First-principles data

Crystal & Space group & System & Functional & Remark & Result \\
\hline
SnSiGe2 & Cm & -3% biaxial strain in the (100) plane & HSE03 & doubtful: the gap is so narrow that the bands may be crossed or inverted & calculated smallest direct gap 0.491 eV \\
SrBi₂ & Cmcm & - & PET-OMat-S (machine-learned potential) & without LO-TO splitting & highest zone-center phonon 124 cm-1 \\
HfNbC₂ & P4/mmm & +4.5% biaxial strain in (001), no Poisson relaxation & PBEsol & - & lowest optical phonon at the zone centre (negative if imaginary) 157.2 cm⁻¹ \\
ordered Hf₀.₅Zr₀.₅Ta₁.₅Nb₀.₅C₃ & Cm & +2.25% uniaxial deformation along [001] & optB88-vdW & - & density of states within about 0.4 eV of the Fermi level 0.306 states/eV per atom \\
CsSb2Se4 & P-1 & +1% biaxial strain in the (001) plane & MACE-MPA-0+D3(BJ) (machine-learned potential) & - & volume 31 Å³/atom \\
NbN & I41md & - & PBEsol & without LO-TO splitting & highest zone-center phonon 587 cm-1 \\
MgCdZnSe3 & P3m1 & - & PET-OMAD-S+D3(BJ) (machine-learned potential) & - & elastic constant C44 11.96 GPa \\
cubic KCdF₃ & - & - & GW (G0W0 from PBE) & - & calculated smallest direct gap 7.665 eV \\